First-principles data

When manganese incorporated on the indium sublattice (MnIn) in cubic InP (F4̄3m) (charge -1, spin 5/2, about Td symmetry, nucleus: P with 4 In at 2.55 to 2.57 Å, 6.43 Å from the atom with the most spin, mean of 12 alike) is calculated with r²SCAN on HSE06 geometries (remark: the isotropic part lacks core polarization), the isotropic hfcc a(³¹P) is 4.54 MHz and the anisotropic part of the ³¹P hyperfine tensor, (A∥ − a_iso)/2 is 0.52 MHz.
We ran DD-PBE0 on HSE06 geometries on a defect pair of nitrogen incorporated on the phosphorus sublattice and interstitial hydrogen (N(P)–Hᵢ) in zinc blende GaP (charge 0, spin 1/2, about C3v symmetry, nucleus: P with 4 Ga at 2.33 to 2.36 Å, 2.33 Å from the atom with the most spin, mean of 3 alike) (remark: the isotropic part lacks core polarization) and found that its isotropic hfcc a(³¹P) is 52.4 MHz and its anisotropic part of the ³¹P hyperfine tensor, (A∥ − a_iso)/2 is 12.7 MHz.